## amorphous HfO2 with 6.7 OH per nm², then modified (OH replaced by F: 5.0 per nm²), recoil ejection of HfF from the surface, kick along the outward normal to the group HfF as a whole with ligands that it shared with its neighbours, which has 5 Hf-O and 1 F-Hf bonds to the surface and whose Hf lies 4.36 Å below the highest atom, 1.19 nm² cell at 0 K, one trajectory after a recoil of 26.71 eV, the departing fragment being the kicked atoms with any ligands that hung on them, less any that have broken away
r2SCAN molecular dynamics results
remark: may be off, as the trajectory didn't conserve energy well; a learned potential made the glass
surface-normal kinetic energy of the escaping fragment at 241.3 fs: 1.66 eV
surface-normal kinetic energy of the escaping fragment at 280 fs: 2.00 eV
surface-normal kinetic energy of the escaping fragment at 322 fs: 0.91 eV
surface-normal kinetic energy of the escaping fragment at 364 fs: 1.19 eV
surface-normal kinetic energy of the escaping fragment at 410.5 fs: 1.62 eV